[r2SCAN] rhombohedral TeSeO6 (R-3): length of lattice vector a = 4.786 Å, cell length c = 12.64 Å, density = 6.013 g/cm^3, mean distance to the closest neighbouring atom = 1.813 Å, shortest bond length from O to its first coordination sphere = 1.796 Å, longest O bond length in the first coordination shell = 1.931 Å
[r2SCAN] orthorhombic SrCaHf2O6 (Imm2): length of lattice vector a = 5.761 Å, unit cell dimension b = 8.043 Å, cell length c = 5.728 Å, density = 7.265 g/cm^3, mean distance to the closest neighbouring atom = 2.141 Å
[HSE06] tetragonal Ag2InBSe4 (I-4): length of lattice vector a = 5.931 Å, cell length c = 10.69 Å, density = 5.803 g/cm^3, mean distance to the closest neighbouring atom = 2.290 Å
[PBEsol] triclinic RbAsCl3F (P1): length of lattice vector a = 5.116 Å, unit cell dimension b = 5.239 Å, density = 2.633 g/cm^3, mean distance to the closest neighbouring atom = 2.320 Å